Q: What does r²SCAN on HSE06 geometries give for a Cr–Au defect pair (Crᵢ–Au_Si) in diamond cubic Si (Fd3̄m) (charge -1, spin 2, about Cs symmetry, nucleus: Si with 4 Si at 2.36 Å, 6.08 Å from the atom with the most spin, mean of 2 alike) (remark: sensitive to the k-mesh; the isotropic part lacks core polarization)?
A: The isotropic hyperfine interaction with the ²⁹Si nucleus is 4.84 MHz and the silicon-29 dipolar hyperfine coupling constant (A∥ − A_iso)/2 is 0.67 MHz.

Task: estimate the PBEsol on HSE06 geometries result for a Mg–Mg defect pair (Mg_Si–Mg_Si) in 4H-SiC (4H polytype, charge +1, spin 5/2, on the hexagonal site of Si and the quasi-cubic site of Si, about Cs symmetry, nucleus: Si with 4 C at 1.84 to 1.88 Å, 3.89 Å from the atom with the most spin, mean of 2 alike) (remark: not a gapped ground state in this method; the isotropic part lacks core polarization).
Answer: isotropic hyperfine interaction with the ²⁹Si nucleus 6.37 MHz and silicon-29 dipolar hyperfine coupling constant (A∥ − A_iso)/2 -0.21 MHz